In₂AgLiTe₄ [I4̄, no. 82] was studied in PBE+D3, where its lowest optical phonon at the zone centre (negative if imaginary) equals 32.30 cm⁻¹.
Within DFT-PBEsol, hcp Hf ((101̄0) plane strained biaxially by +1.5%) is found to have a lowest optical phonon at the zone centre (negative if imaginary) of 76.16 cm⁻¹.
CdCu [Fd3̄m, no. 227] was studied in PET-OMat-S (machine-learned potential), where its lowest optical phonon at the zone centre (negative if imaginary) equals 93.41 cm⁻¹.
Within MACE-MPA-0 (machine-learned potential), Y₄PO₄I [C2/m, no. 12] is found to have a lowest optical phonon at the zone centre (negative if imaginary) of -52.00 cm⁻¹.
Within DFT-PBE, TiTeO4 [Cmmm] is found to have a lowest optical phonon at the zone centre (negative if imaginary) of -328.4 cm⁻¹.
Ga₄P₃As [P4̄m2, no. 115] ((001) plane strained biaxially by -2.4%, remaining dimensions unchanged) was studied in SevenNet-l3i5 (machine-learned potential), where its lowest optical phonon at the zone centre (negative if imaginary) equals 72.03 cm⁻¹.
Within DFT-PBE, spinel Cr₂CdS₄ ((001) plane strained biaxially by +2.25%, remaining dimensions unchanged) is found to have a lowest optical phonon at the zone centre (negative if imaginary) of 85.83 cm⁻¹.
Within GFN1-xTB (tight binding), Ge3Sn [P-6m2] is found to have a lowest optical phonon at the zone centre (negative if imaginary) of 28.83 cm⁻¹.
ZnCu₂Ni [P4/mmm, no. 123] ([001] axis strained uniaxially by +1.5%) was studied in DFT-PBE, where its lowest optical phonon at the zone centre (negative if imaginary) equals 154.8 cm⁻¹.
Within DFT-PBE, rock-salt SiC [Fm-3m] (+2.4% uniaxial strain along [111]) is found to have a lowest optical phonon at the zone centre (negative if imaginary) of 338.5 cm⁻¹.
GaInBi₂O₆ [P6̄m2, no. 187] was studied in SevenNet-0+D3(BJ) (machine-learned potential), where its lowest optical phonon at the zone centre (negative if imaginary) equals 48.02 cm⁻¹.
antiperovskite Li₃OBr [Pm3̄m, no. 221] was studied in PBE+D3, where its lowest optical phonon at the zone centre (negative if imaginary) equals 166.5 cm⁻¹.
B2 RuAl [Pm-3m] (+1% biaxial strain in the (111) plane) was studied in CHGNet 0.3.0 (machine-learned potential), where its lowest optical phonon at the zone centre (negative if imaginary) equals 151.5 cm⁻¹.
Within PET-OMAD-S (machine-learned potential), Sc₂AgNaTe₄ [P4/mmm, no. 123] is found to have a lowest optical phonon at the zone centre (negative if imaginary) of -50.87 cm⁻¹.
CdHg2S3 [Imm2] was studied in RPBE, where its lowest optical phonon at the zone centre (negative if imaginary) equals 30.14 cm⁻¹.
Within PET-MAD-S 1.6 (machine-learned potential), 2H-ZnSe ((0001) plane strained biaxially by +2%) is found to have a lowest optical phonon at the zone centre (negative if imaginary) of 54.85 cm⁻¹.
ScBN2 [R-3m] was studied in DFT-PBE, where its lowest optical phonon at the zone centre (negative if imaginary) equals -764.5 cm⁻¹.
Within PET-OMat-S (machine-learned potential), TiAl₂ [Fm3̄m, no. 225] is found to have a lowest optical phonon at the zone centre (negative if imaginary) of 238.7 cm⁻¹.
Within MACE-MPA-0 (machine-learned potential), PbCoMn [F4̄3m, no. 216] is found to have a lowest optical phonon at the zone centre (negative if imaginary) of 112.1 cm⁻¹.
anatase TiO₂ [I4₁/amd, no. 141] (at 3 gigapascals) was studied in DFT-PBEsol, where its lowest optical phonon at the zone centre (negative if imaginary) equals 147.8 cm⁻¹, its mean electronic relative permittivity equals 6.708, its long-wavelength refractive index (mean over directions) equals 2.590 and its birefringence (extraordinary less ordinary index) equals -0.121. In the lab, TiO2 (anatase, I41/amd) at ambient pressure shows an electronic permittivity of 6.25 (single crystal, from square of refractive index), a refractive index of 2.55 (powder) and a size of the birefringence of 0.0732 (at 589 nm, 298 K).
Within DFT-r2SCAN, CuAu-ordered InCuSe₂ ([001] axis strained uniaxially by +3%) is found to have a lowest optical phonon at the zone centre (negative if imaginary) of 43.36 cm⁻¹.
Within PBE+D3(BJ), ZrHfS₄ [P3̄m1, no. 164] is found to have a lowest optical phonon at the zone centre (negative if imaginary) of 29.61 cm⁻¹, a mean electronic relative permittivity of 9.588 and a long-wavelength refractive index (mean over directions) of 3.096.
AlN ((101̄0) plane strained biaxially by -1%) was studied in DFT-PBE, where its lowest optical phonon at the zone centre (negative if imaginary) equals 236.7 cm⁻¹ and its mean electronic relative permittivity equals 4.515. When unstrained AlN (P63mc) is measured, the electronic permittivity is 4.6.
AlGa₂P₂As [P3m1, no. 156] was studied in DFT-PBE, where its lowest optical phonon at the zone centre (negative if imaginary) equals 63.89 cm⁻¹.
wurtzite GaP [P6₃mc, no. 186] was studied in DFT-PBE, where its lowest optical phonon at the zone centre (negative if imaginary) equals 77.18 cm⁻¹.
Within PET-MAD-S 1.6 (machine-learned potential), ScMgS₂I [I4̄m2, no. 119] (using the MgScSe₂I cell parameters) is found to have a lowest optical phonon at the zone centre (negative if imaginary) of 36.85 cm⁻¹.
Zn₃SeTe₂ [P3m1, no. 156] was studied in Stillinger-Weber (force field), where its lowest optical phonon at the zone centre (negative if imaginary) equals 29.77 cm⁻¹.
Ni2AsSb [P-6m2] (at 4 GPa) was studied in DFT-PBE, where its lowest optical phonon at the zone centre (negative if imaginary) equals 124.5 cm⁻¹.
AlTi₄N₃ MAX phase was studied in PET-MAD-S 1.6 (machine-learned potential), where its lowest optical phonon at the zone centre (negative if imaginary) equals 70.27 cm⁻¹.
SnGeS₂ [Cm, no. 8] was studied in DFT-r2SCAN (remark: doubtful: it relaxed to a cell whose proportions differ from the given one's by over 8%), where its lowest optical phonon at the zone centre (negative if imaginary) equals 81.16 cm⁻¹.
Within PBE+D3(BJ), SrHBr [P4/nmm, no. 129] is found to have a lowest optical phonon at the zone centre (negative if imaginary) of 87.24 cm⁻¹, a mean electronic relative permittivity of 3.979, a long-wavelength refractive index (mean over directions) of 1.995 and a birefringence (extraordinary less ordinary index) of 0.010.
A freestanding sheet of AlBCO was studied in DFT-PBEsol, where its lowest optical phonon at the zone centre (negative if imaginary) equals 115.9 cm⁻¹.